{"compound": "AsSeCl", "space_group": "P3m1", "system": "+3% biaxial strain in (0001), no Poisson relaxation", "method": "PET-MAD-S 1.6+D3(BJ) (machine-learned potential)", "lowest ω_opt(Γ) (< 0 if imaginary) [cm^-1]": 75.61}
{"compound": "stannite Cu2ZnSiTe4", "method": "HSE06", "mean atomic volume [Å3/atom]": 26.8}
{"compound": "SrAl2Ge2O8", "space_group": "P-3", "method": "PBEsol+D3", "mean atomic volume [Å3/atom]": 14.5}
{"compound": "ordered Sn2.5Si0.5N4", "space_group": "Pm", "method": "PET-MAD-S 1.6 (machine-learned potential)", "highest zone-center phonon frequency of the computed cell [cm^-1]": 908.2}
{"compound": "GaAl2As2Sb", "space_group": "I-4m2", "system": "+0.75% uniaxial strain along [100]", "method": "DD-r²SCANH", "calculated smallest valence-to-conduction band gap at the same k-point [eV]": 1.705}
{"compound": "Ca2Os2Ge2C", "space_group": "C2/m", "system": "+3.6% [010]/[001] shear strain", "method": "r²SCAN", "average nearest-neighbour interatomic distance [Å]": 2.263, "minimum first-shell coordination distance d_min of Os [Å]": 1.867, "longest Os bond length in the first coordination shell [Å]": 1.867}
{"compound": "CsYIn2I4Br2", "space_group": "P1", "system": "+2% strain along [001], no Poisson relaxation", "method": "r²SCAN0", "calculated smallest valence-to-conduction band gap at the same k-point [eV]": 4.032}
{"compound": "VMnIrNi", "space_group": "Pmmm", "method": "optB88-vdW", "remark": "doubtful", "net magnetization [μ_B/atom]": 0.42}
{"compound": "SrZn2SnSi", "space_group": "I4mm", "method": "LDA", "remark": "doubtful: it includes the strain energy of another functional's geometry", "formation energy [eV/atom]": -0.29}
{"compound": "SrSc2HfO6", "space_group": "R3", "method": "r²SCAN", "lowest ω_opt(Γ) (< 0 if imaginary) [cm^-1]": 115.8}
{"compound": "MnScAlS2Se2", "space_group": "P1", "method": "PET-OMat-S (machine-learned potential)", "formation energy [eV/atom]": -1.05}
{"compound": "Rh2Sn3Pb", "space_group": "Fmm2", "method": "HSE06", "remark": "without LO-TO splitting", "ω_max(Γ) [cm^-1]": 222}